monoclinic Li2SO4 (100), 8.1 Å thick film by LDA (remark: doubtful: it includes the strain energy of another functional's geometry) -> surface energy 0.36 J/m2
Hf2Ti3N5 (Immm), (001) surface, 15.3 Å film by PET-OMAD-S (machine-learned potential) -> surface energy 2.81 J/m2
InGa2Sb3 (100) (I-4m2, no. 119), 6.6 Å thick film by LDA (remark: doubtful: it includes the strain energy of another functional's geometry) -> surface energy 0.64 J/m2
alpha-AuTi3 (111), 11.6 Å thick film by PBEsol -> surface energy 2.02 J/m2
GeSiN2O (100) (P2_1, no. 4), 19.2 Å thick film by PBE+D3(BJ) (remark: doubtful: it includes the strain energy of another functional's geometry) -> surface energy 1.88 J/m2
MoAl12 (001) (Im-3, no. 204), 11.3 Å thick film by PBE (remark: doubtful: it includes the strain energy of another functional's geometry) -> surface energy 1.18 J/m2
perovskite CdSnO3 (001), 11.0 Å thick film by PBEsol -> surface energy 1.24 J/m2
YSc2AlN4 (11-20) (R3m, no. 160), 4.7 Å thick film by PET-MAD-S 1.6 (machine-learned potential) -> surface energy 2.50 J/m2